Calculated properties

1. MnAlZrO5 [Cc]: r2SCAN+U density ρ 5.12 g/cc, E_hull (compound itself excluded from the hull) 63 meV/atom, D(EF) 0.04 per eV per atom
2. Cu3VP2 [No. 11]: r2SCAN+rVV10 enthalpy of formation -0.26 eV atom⁻¹
3. MnCo4InAl2 [I4/mmm]: r²SCAN volume per atom 12.6 A^3/atom
4. AgHf2O3(BO3) [P-1]: HSE06 enthalpy of formation -2.79 eV atom⁻¹